ligand exchange reaction [Hf(OH)2(H2O)6]²⁺ + C2H6O2 → [Hf(C2H5O2)(OH)(H2O)6]²⁺ + H2O in water, ligand, in any protonation state: ethylene glycol by ωB97M-V/C-PCM//B3LYP-D4 with no outer waters (remark: not checked against measurements, and ωB97M-V/SMD's mean absolute error on binding constants is 9.3 log units) => log10 of the equilibrium constant at 25 °C 3.3
aqueous complexation reaction [Ge(OH)6]²⁻ + C4H6O5 = [Ge(C4H3O5)(OH)3]²⁻ + 3 H2O, ligand, in any protonation state: L-malate by DLPNO-CCSD(T)/CBS//B3LYP-D4 plus ωB97M-V/SMD solvation with no outer waters (remark: not checked against measurements, and ωB97M-V/SMD's mean absolute error on binding constants is 9.3 log units) => log10 of the equilibrium constant at 25 °C 28.7